AlPdLi$_2$ (space group F$\bar{4}$3m, cubic) / r²SCAN / density 4.38 g/cm³ / energy above competing phases 11 meV/atom / cohesive energy 3.23 eV/atom / states at Fermi level 0.35 per eV per atom
Ba$_2$NF (space group R$\bar{3}$m, rhombohedral) / r²SCAN / density 5.46 g/cm³ / energy above competing phases -6 meV/atom
Bi5O7I (space group Ibca) / r²SCAN / density 8.18 g/cm³ / energy above competing phases -9 meV/atom / cohesive energy 3.77 eV/atom
Ga$_2$S$_3$ (space group R$\bar{3}$c, rhombohedral) / r²SCAN / density 4.30 g/cm³ / energy above competing phases 181 meV/atom / cohesive energy 3.54 eV/atom; vs experiment: Ga2S3 (Cc): cohesive energy = 3.92 eV per atom (heats of formation); Ga2S3 (α, monoclinic, Cc): density = 3.74 g/cm³
Pd$_8$Pu (space group I4/mmm, tetragonal) / r²SCAN / density 12.63 g/cm³ / energy above competing phases -30 meV/atom / cohesive energy 4.38 eV/atom / states at Fermi level 0.64 per eV per atom
Sc4NiPt2 (space group I4/mmm) / r²SCAN / density 8.24 g/cm³ / energy above competing phases 83 meV/atom / cohesive energy 5.46 eV/atom / states at Fermi level 0.49 per eV per atom
AlGaAg$_2$Te$_4$ (space group I$\bar{4}$, tetragonal) / r²SCAN+rVV10 / density 5.66 g/cm³ / energy above competing phases 1 meV/atom / cohesive energy 3.24 eV/atom
Ta$_2$ZnSr$_3$O$_9$ (space group P$\bar{3}$m1, trigonal) / r²SCAN / density 7.13 g/cm³ / energy above competing phases -11 meV/atom / cohesive energy 6.32 eV/atom
AlNb$_3$C$_2$ (space group P6$_3$/mmc, hexagonal) / r²SCAN / density 6.79 g/cm³ / energy above competing phases -1 meV/atom / cohesive energy 6.98 eV/atom / states at Fermi level 0.24 per eV per atom
Cr$_2$Ra$_3$S$_6$ (space group R$\bar{3}$c, rhombohedral) / r²SCAN / density 5.84 g/cm³ / energy above competing phases 21 meV/atom / cohesive energy 4.36 eV/atom
Zr$_4$HfN$_5$ (space group I4/m, tetragonal) / r²SCAN / density 8.52 g/cm³ / energy above competing phases 30 meV/atom / cohesive energy 7.24 eV/atom / states at Fermi level 0.32 per eV per atom
GaPd$_2$Te (space group Pmmn, orthorhombic) / r²SCAN+rVV10 / density 9.09 g/cm³ / energy above competing phases 109 meV/atom / cohesive energy 4.04 eV/atom / states at Fermi level 0.40 per eV per atom
K2Zn6O7 (space group P42/mnm) / r²SCAN / density 4.98 g/cm³ / energy above competing phases 5 meV/atom / cohesive energy 3.63 eV/atom
Sc$_5$AsSe$_5$ (space group C2/m, monoclinic) / r²SCAN+rVV10 / density 4.84 g/cm³ / energy above competing phases -3 meV/atom / cohesive energy 5.32 eV/atom / states at Fermi level 0.33 per eV per atom
Nb3W (space group Fm-3m) / r²SCAN / density 11.07 g/cm³ / energy above competing phases 9 meV/atom / cohesive energy 6.84 eV/atom / states at Fermi level 1.06 per eV per atom
Sc$_4$SiTe$_3$ (space group R$\bar{3}$m, rhombohedral) / r²SCAN / density 5.03 g/cm³ / energy above competing phases 57 meV/atom / cohesive energy 4.63 eV/atom / states at Fermi level 0.46 per eV per atom
Sc$_2$Fe$_2$S$_5$ (space group Cmc2$_1$, orthorhombic) / r²SCAN / density 3.90 g/cm³ / energy above competing phases 188 meV/atom / cohesive energy 4.85 eV/atom
Sr2VO(PO4)2 (space group Cc) / r²SCAN+U / density 4.25 g/cm³ / energy above competing phases -20 meV/atom
ZrVO4 (space group I41/a) / r²SCAN / density 5.35 g/cm³ / energy above competing phases 36 meV/atom / cohesive energy 6.77 eV/atom
MnTi$_3$B$_4$ (space group Pmmm, orthorhombic) / r²SCAN / density 5.16 g/cm³ / energy above competing phases 17 meV/atom / cohesive energy 6.12 eV/atom / states at Fermi level 0.25 per eV per atom
PdSr$_2$O$_3$ (space group Immm, orthorhombic) / r²SCAN / density 6.05 g/cm³ / energy above competing phases -39 meV/atom / cohesive energy 4.98 eV/atom; vs experiment: density = 6.06 g/cm³ (X-ray density, X-ray powder diffraction)
AgZnSe$_2$O$_8$ (space group C2/m, monoclinic) / r²SCAN / density 4.79 g/cm³ / energy above competing phases 17 meV/atom / cohesive energy 3.43 eV/atom
Bi$_2$Ge$_3$O$_9$ (space group P6$_3$/m, hexagonal) / r²SCAN+rVV10 / density 6.31 g/cm³ / energy above competing phases 36 meV/atom / cohesive energy 4.76 eV/atom
SiTeSe (space group P21/c) / r²SCAN+D4 / density 4.16 g/cm³ / energy above competing phases 14 meV/atom
LiGeSbSe3 (space group P1) / r²SCAN+rVV10 / density 5.19 g/cm³ / energy above competing phases 29 meV/atom / cohesive energy 3.30 eV/atom
Hf$_2$YN$_3$ (space group I4/mmm, tetragonal) / r²SCAN / density 10.88 g/cm³ / energy above competing phases 84 meV/atom / states at Fermi level 0.22 per eV per atom
CoCuN₂Sr₂ (space group Pmmm, no. 47) / r²SCAN / density 5.27 g/cm³ / energy above competing phases 24 meV/atom / cohesive energy 4.18 eV/atom
Y$_2$Ge (space group Cmcm, orthorhombic) / r²SCAN / density 5.21 g/cm³ / energy above competing phases 77 meV/atom / cohesive energy 4.79 eV/atom / states at Fermi level 0.27 per eV per atom
VMg$_5$O$_6$ (space group C2/m, monoclinic) / r²SCAN / density 3.95 g/cm³ / energy above competing phases 12 meV/atom
SrC$_4$H$_4$O$_6$·H$_2$O (space group P2$_1$, monoclinic) / r²SCAN+rVV10 / density 2.39 g/cm³ / energy above competing phases 120 meV/atom / cohesive energy 4.93 eV/atom
Tl$_3$P$_{11}$ (space group Pbcn, orthorhombic) / r²SCAN / density 4.12 g/cm³ / energy above competing phases 43 meV/atom / cohesive energy 3.13 eV/atom
Ga$_4$TeSe$_3$ (space group Cm, monoclinic) / r²SCAN+rVV10 / density 5.12 g/cm³ / energy above competing phases 13 meV/atom / cohesive energy 3.44 eV/atom